{"compound": "indium aluminum tin chloride InAlSnCl₆", "space_group": "Pna2₁", "method": "r2SCAN meta-GGA", "formation enthalpy [eV atom⁻¹]": -1.39}
{"compound": "Fe3O4F", "space_group": "C2/c", "method": "r2SCAN meta-GGA", "V/N [Å³ per atom]": 10.6}
{"compound": "CrAsO₄", "space_group": "Pnma", "method": "r2SCAN meta-GGA", "net spin moment [μ_B/atom]": 0.00}
{"compound": "Mo9H11", "space_group": "R-3m", "method": "r2SCAN meta-GGA", "formation enthalpy [eV atom⁻¹]": 0.02}